Formula & Symmetry & Method & Electronic DOS in a window of about ±0.2 eV centered on the Fermi energy [states/eV per atom] \\
\hline
rhombohedral K$_2$Ba$_3$Sr$_3$ & R3m, no. 160 & AM05 & 1.120 \\
orthorhombic Si$_2$Al$_3$ & Immm, no. 71 & r²SCAN & 0.395 \\
hexagonal LaLi$_2$Al$_3$ & P6/mmm, no. 191 & GGA-PBEsol & 0.394 \\
rhombohedral TlBi & R$\bar{3}$m, no. 166 & LDA & 0.599 \\